With hybrid DFT (HSE06), we obtain for an O vacancy near the interface of amorphous Al2O3 on amorphous SiO2 (0.6 Å into the amorphous Al2O3 from interface 1, at a site bonded to 1 Al + 1 Si) (remark: one site in one model; a lower structure may be missing; this method missed its lab check) an effective correlation energy U (charge +1) of -1.25 eV.